First-principles data

crystal & symmetry & system & functional & remark & result \\
\hline
Fe_Ga near the a-Al₂O₃/a-InGaZnO₄ interface & - & 0.4 Å into the amorphous InGaZnO4 from interface 2, at a site bonded to 5 O & HSE & one site in one model & +1/0 CTL referenced to the VBM of amorphous InGaZnO₄ 1.14 eV; thermodynamic transition level (+1/0), energy below the conduction band minimum of amorphous InGaZnO₄ 1.49 eV; +1/0 CTL referenced to the VBM of amorphous Al₂O₃ 1.01 eV; thermodynamic transition level (+1/0), energy below the conduction band minimum of amorphous Al₂O₃ 4.43 eV \\
layered hexagonal AlN (layers constrained to be planar) doped with 12.5% Ca on the cation sublattice and charge-compensated by 4.17% vacancies on the N sublattice & - & stress-free, one quasi-random Al42Ca6N46 cell & GGA-PBEsol & not checked against measurements & a-axis length 3.366 Å; c-axis length 4.270 Å \\
bare hex-La₂O₃(0001) & - & ordered monolayer of the thiol C6H6S (R-SH → RS* + H*, R = phenyl, H* on a surface anion), 2.99 molecules per nm², 2 per cell & BEEF-vdW on rev-vdW-DF2 geometries & not checked against measurements; includes a rearrangement of the surface & energy change per molecule on reaction of the gas with the uncoated surface (negative if energy is released) -1.08 eV \\
free-standing (1̄11) slab of monoclinic (P21/c) ZrO₂ with 6 cation layers & - & with 2 H2O taken up on each face, doped with 1 La for Zr and 1 interstitial H per 44 Å² cell, dopants in the middle layers & r2SCAN+rVV10 & not checked against measurements & energy to dissolve hexagonal La₂O₃ along with H₂O in the host and precipitate monoclinic ZrO₂ 0.723 eV per La \\
V_C near the SiO₂/4H-SiC(11̄00) interface & - & 5.6 Å into the 4H-SiC from interface 1, at a site bonded to 4 Si & HISS & one site in one model; the same calculation in HSE06 missed its lab check & effective correlation energy U (negative for negative-U behavior), charge state -1 0.09 eV \\
tetragonal WSi₂ (tungsten disilicide) & I4/mmm, #139 & isolated 1.14 nm thick (110) slab, 5 atomic layers, with 5.6 H atoms/nm² adsorbed in an ordered layer on the top face, 300 K, current along [1-10] & r²SCAN & not checked against measurements & ballistic Landauer conductance per unit width at μ − EF = -0.2 eV 7.18 G₀/nm; ballistic Landauer conductance per unit width at μ − EF = -0.1 eV 5.84 G₀/nm; ballistic Landauer conductance per unit width at μ − EF = +0.1 eV 6.16 G₀/nm; ballistic Landauer conductance per unit width at μ − EF = +0.2 eV 6.15 G₀/nm \\
aqueous cleavage of the Ge-H bond of GeH₃-H by OH⁻ with N(CH₃)₄⁺ & - & 3 further explicit waters, etchant at 1 mol/L, its parts already together, associative path & ωB97M-V/C-PCM//B3LYP-D4 & this method missed its lab check; a structure keeps a stray imaginary mode & ΔG(TS3, H transfer) vs. separated reactants at 25 °C 100.1 kJ mol⁻¹ \\
a-InGaZnO (In:Ga:Zn = 2:1:1) & - & In atom (with a share of the trapped electrons; neighbours O at 2.06, 2.14 and 2.16 Å; nearest metal Ga at 2.66 Å; 1.77 Å from the defect) at an O vacancy with one H 2.3 Å away (charge -1; as H on metal; the missing O was bonded to 1 In, 1 Ga and 1 Zn; the metals nearest to the vacant site are Ga at 1.6 Å, In at 1.8 Å, Zn at 2.6 Å, Zn at 2.9 Å and Ga at 3.4 Å) & r2SCAN ΔSCF & not checked against measurements; a learned potential made the glass; metals trap two of the electrons, and in HSE06 such forms are almost never as stable as charge +1; without the cell's charged background, about 0.2 eV higher per unit of positive charge & EB(In 3d) − ⟨EB(In 3d, defect-free film)⟩ -0.42 eV \\
cation-codoped polar orthorhombic HfO₂ containing Sr (6.25% of cation sites) and Mo (6.25% of cation sites) & - & stress-free, one quasi-random Hf28Sr2Mo2O64 cell, single domain, axis 1 the long one and 3 along the polarization as counted from fluorite & r²SCAN & not checked against measurements; uncertain, as one strain is very soft & piezoelectric charge coefficient (d33) -2.5 pm/V; piezoelectric charge coefficient (d31) -11.2 pm/V; piezoelectric charge coefficient (d32) -1.8 pm/V; piezoelectric charge coefficient (d15) -5.9 pm/V; piezoelectric charge coefficient (d24) 7.9 pm/V \\
an O vacancy in amorphous In-Hf oxide (In:Hf = 5:1) & - & mean over sites, Fermi level at the conduction band minimum, against ½O2 & DD-PBE0 & a learned potential made the glass; not checked against measurements & energy required to form the defect in charge state +2 3.18 eV \\
the aqueous cleavage of the Si-Si bond of SiH(OSiH3)(SiH3)-SiH3 (a cluster model of silicon's native oxide) by water (helped by H3PO4) & - & 3 further explicit waters, etchant at 1 mol/L, associative path & ωB97M-V/SMD//B3LYP-D4 & this method missed its lab check & gas-phase electronic energy component of the Gibbs free energy of activation at 25 °C 80.9 kJ mol⁻¹; continuum solvation term of the activation Gibbs energy ΔG‡ at 25 °C -22.0 kJ mol⁻¹; contribution of the zero-point energy change to the free energy of activation at 25 °C 4.0 kJ mol⁻¹; finite-temperature enthalpy correction to the Gibbs free energy barrier (without ZPVE) at 25 °C -3.1 kJ mol⁻¹; −TΔS‡ at 25 °C 62.9 kJ mol⁻¹ \\
CH3N(CH3)CH2CHN(CH3)CH3 adsorbed on Al-terminated NiAl(100) & - & - & rev-vdW-DF2 & - & shortest N–Al bond length between adsorbate and surface 2.12 Å; shortest C–Al bond length between adsorbate and surface 2.16 Å; r_max(C–N), adsorbate-internal bonds 1.55 Å; carbon–carbon bond length in the adsorbate 1.53 Å \\
amorphous HfO₂ surface at a coverage of 6.7 OH per nm² & - & surface Hf atom (bonded to 6 O, and to N of the adsorbate; 3.0 Å below the adsorbate-free surface's top heavy atom) beside the adsorbed product of the step O-H* + ZrCp(NMe2)3 → O-Zr(C5H5)(NMe2)2* + HNMe2, coverage 0.84 per nm² & r2SCAN ΔSCF on r2SCAN+rVV10 geometries & its lab check passed, but had no case like this; one small patch, and a learned potential made the glass; its calibration, in a metal, may not carry over; the product may have lower forms; less sure for a transition metal in a compound & EB(Hf 4f7/2) (adsorbate-free surface E_vac = 0, calibrated to one experimental line) 20.91 eV \\
a-InGaZnO (In:Ga:Zn = 1:2:1) & - & In atom (bonded to 5 O at 2.11 to 2.34 Å), defect-free, quenched sample 6 & r2SCAN with semicore states & such values missed their lab check, which had only other elements; a learned potential made the glass & ¹¹⁵In nuclear quadrupole coupling constant (C_Q) 225 MHz \\
ZrC & Fm-3m & Ni on C's site & PBEsol on r2SCAN geometries & not checked against measurements & dissolution energy of Ni with bulk Ni and diamond as reference states 2.92 eV \\
monoclinic zirconia & - & complex formed by a La dopant on a Zr site and a H interstitial (La_Zr–Hᵢ), charge +1, spin 1/2, about C1 symmetry, nucleus: Zr with 7 O at 2.03 to 2.32 Å, 3.95 Å from the atom with the most spin & PBEsol on HSE06 geometries & a lower, rearranged state exists; the isotropic part is numerically unsure by about 3 MHz; the isotropic part lacks core polarization & ⁹¹Zr isotropic hyperfine coupling constant -3.95 MHz \\
cubic Ni₃Al (trinickel aluminide) & Pm3̄m, #221 & P hopping between interstitial positions, on the way P takes a site of Ni and pushes that atom out, under 1 bar of P2, as if the solution stayed dilute and no compound formed & r2SCAN+rVV10 + harmonic transition-state theory on rescaled r2SCAN geometries and vibrations & not checked against measurements; run without spin, though r2SCAN would give the crystal moments; beyond the dilute limit, so only a formal value & common logarithm of the permeability coefficient in atoms per metre per second at 100 °C 2.4; common logarithm of the permeability coefficient in atoms per metre per second at 400 °C 9.2 \\
a-InGaZnO (In:Ga:Zn = 3:2:1) & - & Ga atom (bonded to 4 O; 2.44 Å from the defect) at interstitial H (charge -1; as a hydroxyl; nearest metals Ga at 2.4 Å, In at 2.8 Å, In at 3.0 Å, In at 3.2 Å and Ga at 3.2 Å) & HSE06 on r2SCAN geometries & such values missed their lab check; a learned potential made the glass; it may ionize in a larger cell; metals trap two of the electrons, and in HSE06 such forms are almost never as stable as charge +1; includes a lasting rearrangement of the glass & ⁷¹Ga QCC (C_Q) 22.4 MHz \\
β-gallium oxide & - & Rh dopant on a Ga site (Rh_Ga), charge +2, spin 1, on the Ga site with 6 O at a mean 2.00 Å, about Cs symmetry, nucleus: O with 3 Ga at 1.93 to 2.18 Å and 1 Rh at 1.94 Å, 1.94 Å from the atom with the most spin & HSE & - & atomic p spin population ρp (PAW sphere) 0.045 electrons \\
one Zr adatom at the A step of Ru(0001), the step with a square microfacet & - & - & transition-state theory on PBEsol & the same calculation in r2SCAN+rVV10 missed its lab check on barriers & adatom jump rate per path on the terrace at 25 °C 9e+06 s⁻¹; adatom jump rate per path on the terrace at 100 °C 1.1e+08 s⁻¹; adatom jump rate per path on the terrace at 250 °C 1.9e+09 s⁻¹; adatom jump rate per path on the terrace at 400 °C 9.4e+09 s⁻¹ \\
Q³ α-cristobalite SiO₂(101) surface (4.9 SiOH nm⁻²) & - & band of the Si-O stretch of O bonded to B and Si (mixed with the B-Cl stretch of Cl bonded to B; one mode per cell) at the reacting site after the step O-SiMe3* + BCl3 → O-BCl2* + SiMe3Cl (earlier: SiMe3(NMe2) binds at O-H and loses NMe2 as HNMe2), 1.6 nm² cell & GGA-PBEsol & not checked against measurements; the product may have lower forms; rough, from few k-points & absolute IR intensity A per cell (E ∥ surface, both directions summed) 36 km/mol \\
a-InGaZnO (In:Ga:Zn = 2:1:3) & - & Zn atom (bonded to 5 O; 3.58 Å from the defect) at interstitial H (charge -1; as a hydroxyl; nearest metals Zn at 2.4 Å, Ga at 2.5 Å, Ga at 2.5 Å, Ga at 2.6 Å and Zn at 3.3 Å) & r²SCAN & such values missed their lab check; a learned potential made the glass; metals trap two of the electrons, and in HSE06 such forms are almost never as stable as charge +1; includes a lasting rearrangement of the glass & C_Q(⁶⁷Zn) 16.0 MHz; EFG asymmetry parameter η 0.41 \\
initially bare Nb(110), after adsorbing 6.5 O per nm² & - & reaction 1/2 O2(g) → O(surface), 0.92 nm² cell & rev-vdW-DF2//r2SCAN+rVV10 & r2SCAN+rVV10 missed its lab check & ΔEr averaged over coverage from 0 to this value -4.92 eV; interval-averaged reaction energy (coverage from 4.3/nm² to the current coverage) -4.82 eV \\
AlI₃* → AlI₂* + I* on Al/Co-terminated CoAl(110) with 3.3 I per nm² already adsorbed & - & 0.91 nm² cell & RPBE//rev-vdW-DF2 & - & activation energy from the adsorbed reactant 0.24 eV; transition-state energy relative to the gas-phase reactant -0.67 eV; TS energy shift, covered minus clean surface, gas-referenced 1.31 eV \\
the reaction TiCpCl3(g) + 7/2 SiH2Cl2(g) → TiSi2(s) + 3/2 SiCl2(g) + 5/2 C2H2(g) + 7 HCl(g) & - & - & CCSD(T) with measured sublimation enthalpies and rev-vdW-DF2's formation energy of the solid & - & enthalpy change of the reaction at 298 K 12.35 eV \\
dissociation step *SiH₂SiH → *SiH₂ + *SiH on the (110) facet of CoSi₂ terminated by both Co and Si & - & - & optB88-vdW//rev-vdW-DF2 & not checked against measurements & ΔrE for separately adsorbed species 0.24 eV \\
GaP (gallium phosphide) & - & As dopant on a Ga site (As_Ga), in its lowest form at each charge & DD-r2SCAN & not checked against measurements & relaxation volume ΔV_rel of the 0 charge state 9.1 Å3; biaxial strain coefficient of the formation energy, (001) plane, tensile strain positive, charge state q = 0 -59 meV/%; strain derivative of the defect formation energy under uniaxial tension along [110], charge state 0 -29 meV/% \\
(0001)-oriented β-Si₃N₄ with 6.0 NH₂ and 6.0 NH surface species per nm² & - & band of the antisymmetric N-H stretch of weakly hydrogen-bonded NH2 bonded to Si (one mode per cell) at the reacting site after the step N-H* + RuCp2 → N-Ru(C5H5)* + CpH, 1.5 nm² cell & GGA-PBEsol & not checked against measurements; the product may have lower forms & infrared band strength per cell for out-of-plane polarisation 21 km/mol \\
bare cubic TaN(100), distorted & - & N atom (in C6H18N3Sn; bonded to 2 C and Sn, and to Ta of the surface; one of 2 alike) of reacted Sn(NMe2)4 (split into C6H18N3Sn (on Ta) and C2H6N (on Ta)), coverage 0.65 per nm² & RPBE ΔSCF on r2SCAN+rVV10 geometries & not checked against measurements; the thin slab distorts; the surface is metastable, as it has a lower form; the slab is probably too thin, so it may be 0.4 eV off; other products may be lower & vacuum-referenced N 1s binding-energy shift (using the adsorbate-free surface work function) relative to N bonded to 2 C and Sn in gaseous Sn(NMe2)4 -0.96 eV \\
zircon-type ZrSiO₄ & - & Ag interstitial (Agᵢ) & r²SCAN & the spin is unsure; a lower state may be missing & no. of unpaired e⁻ (charge +3) 0.0; no. of unpaired e⁻ (charge +2) 1; no. of unpaired e⁻ (charge +1) 0.0; no. of unpaired e⁻ (charge -1) 0.0; local magnetic moment on the Ag atom in charge state +2, within its PAW sphere 0.40 Bohr magnetons \\
amorphous In-Zn-O with In:Zn = 2:1 & - & Zn atom (neighbours O at 1.91, 1.92 and 2.02 Å; H at 1.74 Å; nearest metal In at 3.12 Å; 1.74 Å from the defect) at an O vacancy with one H 3.8 Å away (charge -1; as H on metal; the missing O was bonded to 3 In and 1 Zn; the metals nearest to the vacant site are Zn at 1.8 Å, In at 1.8 Å, In at 2.2 Å, Zn at 2.9 Å and In at 3.2 Å) & r2SCAN ΔSCF & not checked against measurements; a learned potential made the glass; it may ionize in a larger cell; metals trap two of the electrons, and in HSE06 such forms are almost never as stable as charge +1; without the cell's charged background, about 0.2 eV higher per unit of positive charge & EB(Zn 2p) − ⟨EB(Zn 2p, defect-free film)⟩ 0.26 eV \\
ZnSe (zinc selenide) & - & complex formed by a Se vacancy and a H interstitial (V_Se–Hᵢ), charge -1, C2v symmetry, local vibrational mode: the 3rd highest of 3, a bend or wag of H across its bonds to Zn and Zn & HSE06 at r2SCAN's lattice & the cell may be too small & ω_harm (64-site cell, 1 k-point) 543 cm-1 \\